RPBE ΔSCF on r2SCAN+rVV10 geometries run on bare NiSi(010), in the setting Pnma, whose b is the shortest axis, surface Ni atom (bonded to 5 Si; 0.1 Å below the surface's top heavy atom; one of 4 alike) (remark: its lab check passed, but had no case like this; the thin slab distorts; the surface is metastable, as it has a lower form) finished: core-level Ni 2p3/2 binding-energy shift (relative to the substrate's own line) = -0.88 eV